* H$_{2}$CuFe$_{2}$As$_{2}$O$_{10}$ (P-1), neutral O vacancy defect (v$_\text{O}$) (next to 1 As and 1 Fe), 34-atom simulation cell: r2SCAN (remark: not the ground state) net spin moment of the cell 22 μB, largest spin moment on one atom 4.038 μB